## Be4TeO7 (F-43m)
r2SCAN results
per-axis rms displacement of Be atoms from equilibrium at 298 K: 0.067 Å
per-axis rms displacement of Te atoms from equilibrium at 298 K: 0.045 Å
per-axis rms displacement of O atoms from equilibrium at 298 K: 0.066 Å

## tavorite-type LiCo(SO$_4$)F
r2SCAN+U results
per-axis rms displacement of Li atoms from equilibrium at 298 K: 0.132 Å
per-axis rms displacement of Co atoms from equilibrium at 298 K: 0.086 Å
per-axis rms displacement of S atoms from equilibrium at 298 K: 0.080 Å
per-axis rms displacement of O atoms from equilibrium at 298 K: 0.107 Å
per-axis rms displacement of F atoms from equilibrium at 298 K: 0.102 Å